DFT results

Ba2LaInSe5 in Cmc2_1 was studied in hybrid DFT (HSE06), where its calculated VBM–CBM gap equals 1.91 eV.
Within hybrid DFT (HSE06), C6H5IO in P2_12_12_1 is found to have a calculated minimum direct band gap of 4.61 eV, a calculated energy gap including spin-orbit interaction of 4.43 eV and a calculated minimum direct band gap with spin-orbit coupling of 4.55 eV.
Within DFT (r2SCAN), TlY(SO4)2 in C2/m is found to have a mean atomic volume of 17.0 Å3/atom.
Within DFT (r2SCAN), VNi7As2 in I4/mmm is found to have a density of states at the Fermi level of 0.62 per eV per atom.
Within r2SCAN+rVV10, Cs2Pb2I5Br in Amm2 is found to have an average partial charge on cesium by Bader partitioning of 0.85 e, an average partial charge on lead by Bader partitioning of 1.05 e, an average partial charge on iodine by Bader partitioning of -0.63 e and an average partial charge on bromine by Bader partitioning of -0.67 e.
Within DFT (r2SCAN), Hf6Al6N in Fd-3m is found to have a density of states at the Fermi level of 0.46 per eV per atom.
Within r2SCAN+U+rVV10, KNiRuCl6 in P312 is found to have a Cl 3p PDOS per atom integrated over occupied states of 5.5 and a DOS-weighted average of E − E_VBM over occupied Cl 3p states of -3.40 eV.
MnPt6In in Fm-3m was studied in DFT (r2SCAN), where its plasma frequency equals 4.76 eV, its rms electron group velocity at EF equals 3.79 ×10⁵ m/s and its ρλ equals 8.89 ×10⁻¹⁶ Ω m².
KCr(PO4)F in Pna21 was studied in r2SCAN+U, where its stiffness matrix element C11 equals 170 GPa, its stiffness matrix element C12 equals 33.0 GPa, its stiffness matrix element C13 equals 45.2 GPa, its stiffness matrix element C22 equals 177 GPa, its stiffness matrix element C23 equals 51.9 GPa and its stiffness matrix element C33 equals 177 GPa.
Within r2SCAN+U, NaCeMnWO6 in R3m is found to have an E_hull of 98 meV/atom and a crystallographic density Dx of 6.40 g/cm³.
Within DFT (r2SCAN), Ti5AlSb3 in P6_3/mcm is found to have a formation energy per atom of -0.56 eV per atom.
SrYAgF6 in P-31c was studied in DFT (r2SCAN), where its bulk modulus K equals 52 GPa.